Calculated properties

We ran HSE06 + spin-orbit coupling on electrons in anti-CdCl2-type Cs2O (R-3m) and found that its Seebeck coefficient (1e+18 cm⁻³ doping, 600 K) is -460 μV/K, its Seebeck coefficient (1e+19 cm⁻³ doping, 600 K) is -266 μV/K and its Seebeck coefficient (1e+20 cm⁻³ doping, 600 K) is -102 μV/K.
When p-type transport in Ba2ZrSe2S2 (I4/mmm, #139) is calculated with HSE06 + spin-orbit coupling, the Seebeck coefficient (1e+18 cm⁻³ doping, 600 K) is 663 μV/K, the Seebeck coefficient (1e+19 cm⁻³ doping, 600 K) is 466 μV/K, the Seebeck coefficient (1e+20 cm⁻³ doping, 600 K) is 281 μV/K and the Seebeck coefficient (1e+21 cm⁻³ doping, 600 K) is 124 μV/K.
When p-type transport in BaSr3Si2 (Pmc21, #26) is calculated with r²SCAN + spin-orbit coupling (remark: The undoped crystal's own electrons and holes change the coefficient by 10 μV/K or more up to 10¹⁹ per cm³ at 600 K and up to 10²⁰ at 900 K, and the second set's often at heavier doping and lower temperature too. Those values, of which some even have their sign reversed, hang on the gap, and on giving electrons and holes the same relaxation time. r2SCAN usually makes a gap too narrow. HSE06 gives these bands a gap of 0.56 eV), the Seebeck coefficient (1e+18 cm⁻³ doping, 600 K) is 116 μV/K, the Seebeck coefficient (1e+19 cm⁻³ doping, 600 K) is 318 μV/K, the Seebeck coefficient (1e+20 cm⁻³ doping, 600 K) is 158 μV/K and the Seebeck coefficient (1e+21 cm⁻³ doping, 600 K) is 73 μV/K.
When negative charge carriers (e⁻) in zincblende beryllia is calculated with HSE06 + spin-orbit coupling, the Seebeck coefficient (1e+18 cm⁻³ doping, 600 K) is -582 μV/K, the Seebeck coefficient (1e+19 cm⁻³ doping, 600 K) is -385 μV/K, the Seebeck coefficient (1e+20 cm⁻³ doping, 600 K) is -196 μV/K and the Seebeck coefficient (1e+21 cm⁻³ doping, 600 K) is -59 μV/K.
We ran HSE06 + spin-orbit coupling on electrons in NbCl4 (C2/m) and found that its Seebeck coefficient (1e+18 cm⁻³ doping, 600 K) is -712 μV/K, its Seebeck coefficient (1e+19 cm⁻³ doping, 600 K) is -514 μV/K, its Seebeck coefficient (1e+20 cm⁻³ doping, 600 K) is -317 μV/K and its Seebeck coefficient (1e+21 cm⁻³ doping, 600 K) is -128 μV/K.
We ran r²SCAN + spin-orbit coupling on p-type transport in Zn2PN3 (Cmc21, #36) and found that its Seebeck coefficient (1e+18 cm⁻³ doping, 600 K) is 701 μV/K, its Seebeck coefficient (1e+19 cm⁻³ doping, 600 K) is 504 μV/K, its Seebeck coefficient (1e+20 cm⁻³ doping, 600 K) is 313 μV/K and its Seebeck coefficient (1e+21 cm⁻³ doping, 600 K) is 160 μV/K.
When p-type transport in GaAl3N4 (Cm, #8) is calculated with r²SCAN + spin-orbit coupling, the Seebeck coefficient (1e+18 cm⁻³ doping, 600 K) is 716 μV/K, the Seebeck coefficient (1e+19 cm⁻³ doping, 600 K) is 518 μV/K, the Seebeck coefficient (1e+20 cm⁻³ doping, 600 K) is 327 μV/K and the Seebeck coefficient (1e+21 cm⁻³ doping, 600 K) is 170 μV/K.
When negative charge carriers (e⁻) in BaLaAuTeSe2 (Cmcm, #63) is calculated with HSE06 + spin-orbit coupling, the Seebeck coefficient (1e+18 cm⁻³ doping, 600 K) is -600 μV/K, the Seebeck coefficient (1e+19 cm⁻³ doping, 600 K) is -402 μV/K, the Seebeck coefficient (1e+20 cm⁻³ doping, 600 K) is -209 μV/K and the Seebeck coefficient (1e+21 cm⁻³ doping, 600 K) is -58 μV/K.
We ran r²SCAN + spin-orbit coupling on p-type transport in rocksalt lead(II) telluride (remark: The undoped crystal's own electrons and holes change the coefficient by 10 μV/K or more up to 10¹⁸ per cm³ at 300 K, up to 10¹⁹ at 600 K and up to 10²⁰ at 900 K, and the second set's often at heavier doping and lower temperature too. Those values hang on the gap, and on giving electrons and holes the same relaxation time. r2SCAN usually makes a gap too narrow. HSE06 gives these bands a gap of 0.19 eV) and found that its Seebeck coefficient (1e+18 cm⁻³ doping, 600 K) is 21 μV/K, its Seebeck coefficient (1e+19 cm⁻³ doping, 600 K) is 243 μV/K, its Seebeck coefficient (1e+20 cm⁻³ doping, 600 K) is 229 μV/K and its Seebeck coefficient (1e+21 cm⁻³ doping, 600 K) is 102 μV/K.
We ran HSE06 + spin-orbit coupling on negative charge carriers (e⁻) in Y2Cu2O2SeS (P4mm, #99) and found that its Seebeck coefficient (1e+18 cm⁻³ doping, 600 K) is -455 μV/K, its Seebeck coefficient (1e+19 cm⁻³ doping, 600 K) is -262 μV/K and its Seebeck coefficient (1e+20 cm⁻³ doping, 600 K) is -106 μV/K.
We ran HSE06 + spin-orbit coupling on negative charge carriers (e⁻) in RbSrCl3 (Pnma, #62) and found that its Seebeck coefficient (1e+18 cm⁻³ doping, 600 K) is -471 μV/K, its Seebeck coefficient (1e+19 cm⁻³ doping, 600 K) is -276 μV/K and its Seebeck coefficient (1e+20 cm⁻³ doping, 600 K) is -109 μV/K.
When p-type transport in Rb3PdF5 (P4/mbm, #127) is calculated with r²SCAN + spin-orbit coupling (remark: The holes are so heavy that they may hop rather than move in bands, which the calculation assumes), the Seebeck coefficient (1e+18 cm⁻³ doping, 600 K) is 840 μV/K, the Seebeck coefficient (1e+19 cm⁻³ doping, 600 K) is 642 μV/K, the Seebeck coefficient (1e+20 cm⁻³ doping, 600 K) is 444 μV/K and the Seebeck coefficient (1e+21 cm⁻³ doping, 600 K) is 243 μV/K.
When p-type transport in La2AgP2O (C2/m, #12) is calculated with r²SCAN + spin-orbit coupling (remark: The undoped crystal's own electrons and holes change the coefficient by 10 μV/K or more up to 10¹⁹ per cm³ at 600 K and up to 10²⁰ at 900 K, and the second set's often at heavier doping and lower temperature too. Those values hang on the gap, and on giving electrons and holes the same relaxation time. r2SCAN usually makes a gap too narrow. HSE06 gives these bands a gap of 0.57 eV), the Seebeck coefficient (1e+18 cm⁻³ doping, 600 K) is 77 μV/K, the Seebeck coefficient (1e+19 cm⁻³ doping, 600 K) is 313 μV/K, the Seebeck coefficient (1e+20 cm⁻³ doping, 600 K) is 178 μV/K and the Seebeck coefficient (1e+21 cm⁻³ doping, 600 K) is 45 μV/K.
When p-type transport in CaRu2As2 (I4/mmm, #139) is calculated with HSE06 + spin-orbit coupling, the Seebeck coefficient (1e+18 cm⁻³ doping, 600 K) is -2 μV/K, the Seebeck coefficient (1e+19 cm⁻³ doping, 600 K) is -2 μV/K, the Seebeck coefficient (1e+20 cm⁻³ doping, 600 K) is -2 μV/K and the Seebeck coefficient (1e+21 cm⁻³ doping, 600 K) is -2 μV/K.
When p-type transport in minium (lead tetroxide) is calculated with r²SCAN + spin-orbit coupling, the Seebeck coefficient (1e+18 cm⁻³ doping, 600 K) is 728 μV/K, the Seebeck coefficient (1e+19 cm⁻³ doping, 600 K) is 530 μV/K, the Seebeck coefficient (1e+20 cm⁻³ doping, 600 K) is 332 μV/K and the Seebeck coefficient (1e+21 cm⁻³ doping, 600 K) is 139 μV/K.
When p-type transport in InPSeS3 (P1, #1) is calculated with HSE06 + spin-orbit coupling, the Seebeck coefficient (1e+18 cm⁻³ doping, 600 K) is 603 μV/K, the Seebeck coefficient (1e+19 cm⁻³ doping, 600 K) is 407 μV/K, the Seebeck coefficient (1e+20 cm⁻³ doping, 600 K) is 229 μV/K and the Seebeck coefficient (1e+21 cm⁻³ doping, 600 K) is 121 μV/K.
When negative charge carriers (e⁻) in Cu3TaSe3S (R3m, #160) is calculated with r²SCAN + spin-orbit coupling, the Seebeck coefficient (1e+18 cm⁻³ doping, 600 K) is -708 μV/K, the Seebeck coefficient (1e+19 cm⁻³ doping, 600 K) is -510 μV/K, the Seebeck coefficient (1e+20 cm⁻³ doping, 600 K) is -312 μV/K and the Seebeck coefficient (1e+21 cm⁻³ doping, 600 K) is -123 μV/K.
We ran r²SCAN + spin-orbit coupling on p-type transport in La2GeMoO8 (I-4, #82) (remark: The holes are so heavy that they may hop rather than move in bands, which the calculation assumes) and found that its Seebeck coefficient (1e+18 cm⁻³ doping, 600 K) is 838 μV/K, its Seebeck coefficient (1e+19 cm⁻³ doping, 600 K) is 639 μV/K, its Seebeck coefficient (1e+20 cm⁻³ doping, 600 K) is 441 μV/K and its Seebeck coefficient (1e+21 cm⁻³ doping, 600 K) is 242 μV/K.
When negative charge carriers (e⁻) in SrLu2O4 (strontium lutetium oxide) (Pnma, #62) is calculated with HSE06 + spin-orbit coupling, the Seebeck coefficient (1e+18 cm⁻³ doping, 600 K) is -543 μV/K, the Seebeck coefficient (1e+19 cm⁻³ doping, 600 K) is -346 μV/K, the Seebeck coefficient (1e+20 cm⁻³ doping, 600 K) is -163 μV/K and the Seebeck coefficient (1e+21 cm⁻³ doping, 600 K) is -43 μV/K.
When negative charge carriers (e⁻) in KAlAs2O7 (P-1, #2) is calculated with HSE06 + spin-orbit coupling, the Seebeck coefficient (1e+18 cm⁻³ doping, 600 K) is -492 μV/K, the Seebeck coefficient (1e+19 cm⁻³ doping, 600 K) is -296 μV/K and the Seebeck coefficient (1e+20 cm⁻³ doping, 600 K) is -123 μV/K.
When negative charge carriers (e⁻) in Y2AgAuO4 (P-6m2, #187) is calculated with r²SCAN + spin-orbit coupling, the Seebeck coefficient (1e+18 cm⁻³ doping, 600 K) is -573 μV/K, the Seebeck coefficient (1e+19 cm⁻³ doping, 600 K) is -375 μV/K, the Seebeck coefficient (1e+20 cm⁻³ doping, 600 K) is -187 μV/K and the Seebeck coefficient (1e+21 cm⁻³ doping, 600 K) is -53 μV/K.
When holes in SrV2O6 (Pnma) is calculated with HSE06 + spin-orbit coupling (remark: The holes are so heavy that they may hop rather than move in bands, which the calculation assumes), the Seebeck coefficient (1e+18 cm⁻³ doping, 600 K) is 849 μV/K, the Seebeck coefficient (1e+19 cm⁻³ doping, 600 K) is 651 μV/K, the Seebeck coefficient (1e+20 cm⁻³ doping, 600 K) is 453 μV/K and the Seebeck coefficient (1e+21 cm⁻³ doping, 600 K) is 258 μV/K.
When negative charge carriers (e⁻) in Mg2ZnSeS2 (Cmc21, #36) is calculated with r²SCAN + spin-orbit coupling, the Seebeck coefficient (1e+18 cm⁻³ doping, 600 K) is -399 μV/K, the Seebeck coefficient (1e+19 cm⁻³ doping, 600 K) is -209 μV/K and the Seebeck coefficient (1e+20 cm⁻³ doping, 600 K) is -68 μV/K.
We ran HSE06 + spin-orbit coupling on holes in BaHfF6 (Cmme) and found that its Seebeck coefficient (1e+18 cm⁻³ doping, 600 K) is 782 μV/K, its Seebeck coefficient (1e+19 cm⁻³ doping, 600 K) is 584 μV/K, its Seebeck coefficient (1e+20 cm⁻³ doping, 600 K) is 387 μV/K and its Seebeck coefficient (1e+21 cm⁻³ doping, 600 K) is 199 μV/K.